Computed values

- OH-terminated amorphous SiO2 (4.1 OH nm⁻²), Sn atom (in a molecule with no bond to the surface; bonded to 4 N) of intact adsorbed Sn(NMe2)4, surface coverage 0.69 nm⁻²: HSE06 ΔSCF on r2SCAN+rVV10 geometries (remark: its lab check passed, but had no case like this; one small patch, and a learned potential made the glass; the surface is metastable, as it has a lower form; its calibration, in a metal, may not carry over; at best metastable, as a reacted form is lower) Sn 3d5/2 XPS binding energy referred to the vacuum level of the surface before adsorption and calibrated to a single measured peak 492.51 eV